DFT results

compound, case, functional, remark, segregation energy from the film's middle (negative if favorable) [eV per La]
"freestanding (0001)-oriented film of wurtzite AlN (P63mc, 7 cation layers thick)", "2×2 supercell, 3 OH⁻ added on the face P points toward and 3 H⁺ on the opposite face, 1 substitutional La_Al per 33 Å² in the outermost cation layer of that opposite face", LDA on r²SCAN+rVV10 geometries, the same calculation in r2SCAN+rVV10 missed its lab check; includes a lasting rearrangement of the host, -1.862